Q: What does r2SCAN+rVV10 give for InNSr2 [Cmcm]?
A: The B is 41 GPa, the shear modulus μ is 26 GPa and the elastic modulus (E) is 65 GPa.

Task: estimate the r2SCAN+rVV10 result for AcAs4KRh4 [P4/mmm].
Answer: B 73 GPa, shear modulus μ 39 GPa and elastic modulus (E) 99 GPa